According to Meep, on r²SCAN+U with the gap of G0W0 from r²SCAN, CoVO4 [#109] (gap: G0W0, wavelength: 365, period: 100, width: 30, height: 150) has an extinction ratio of the wire grid at 365 nm of 19.2 dB and a transmittance of the wire-grid polariser at a wavelength of 365 nm of 68 %.
At the r2SCAN level, Sc3BSb [#221] shows a D_calc of 4.48 g/cm^3, a decomposition energy ΔE_d (compound minus competing phases) of 59 meV per atom, a cohesive energy per atom of 4.92 eV per atom and a DOS(E_F) of 0.51 per eV per atom.
At the r2SCAN level, Pd7Zn8 [#71] shows a theoretical band gap of 0.00 eV.
According to r2SCAN, the (10-2) face of ordered Mg0.5Zn2.5Be2S5 [#8] has an E_surf of 0.62 J/m².
According to HSE06, orthorhombic SrSnO3 [#62] has an E_f of -2.27 eV per atom.
At the r2SCAN level, the (101) face of YCoC [#131] shows a work function of 2.96 eV.
At the Boltzmann equation in the hybrid HSE06 level, HgGa2SiAs4 [#121] (temperature: 300, grain: 50) shows an average κ_L at 300 K (HSE06, BTE) of 8.34 W/(m K), a LTC in the most thermally resistive direction at 300 K from the phonon Boltzmann equation at the HSE06 level of 7.50 W/(m K), an anisotropy factor κ_lat(max)/κ_lat(min) at T = 300 K from the BTE with the HSE06 hybrid functional of 1.17, a HSE06-BTE average phonon linewidth normalized by frequency at 300 K of 0.84 %, a HSE06 BTE fraction of phonon thermal conductivity arising from intermode tunneling at 300 K of 0.88 % and an average lattice thermal conductivity at 300 K for a grain size of 50 nm (HSE06) of 3.1 W/(m K).
According to r2SCAN, TiNbGe4 [#22] has an E_f of -0.35 eV per atom.
At the r2SCAN level, Ca3Ag4I10 [#12] shows an average volume per atom of 38.8 Å^3/atom.
According to HSE06, on the structure from r²SCAN, of the electrons alone, at long wavelengths, AlN [P4332] has a Δn (HSE06) of 0.000 and a HSE06 refractive index of 1.840. Measurements on AlN (P63mc) find a refractive index of 2.2.
According to perturbation theory (r²SCAN), HfSnSe3 [Pnma] (temperature: 600, bands: hse06, carriers: electrons, doping: 19) has a high-frequency dielectric constant used as input to AMSET of 9.0.
At the r2SCAN level, the (0001) face of SrPd2Ge [#166] shows a work function of 2.03 eV.
According to r²SCAN+rVV10, the (01-13) face of BiIn3Te2 [#164] has a work function of 4.27 eV.
According to r²SCAN+rVV10, ordered HfTe0.5Se0.5 [#187] has a D_calc of 11.10 g/cm^3, a decomposition energy ΔE_d (compound minus competing phases) of 33 meV per atom, a cohesive energy per atom of 5.71 eV per atom and a DOS(E_F) of 0.08 per eV per atom.
At the r²SCAN+rVV10 level, the (21-31) face of Sr4Ga8Ge15 [#146] (remark: perhaps lowered by a distortion) shows an E_surf of 0.98 J/m².
At the r2SCAN level, Fe4AsTe3 [#215] shows a D_calc of 5.41 g/cm^3 and a cohesive energy per atom of 3.42 eV per atom.